Calculations on BaSr3Po4 [Pm-3m] with HSE12s (remark: doubtful: it includes the strain energy of another functional's geometry) yield an E$_{mix}$ (ref. BaPo and SrPo, both Fm$\bar{3}$m) of 17.37 meV/atom.